First-principles data

Q: What does DFT (r2SCAN) give for CsB3O5 [P212121]?
A: The formation energy per atom is -2.6 eV per atom.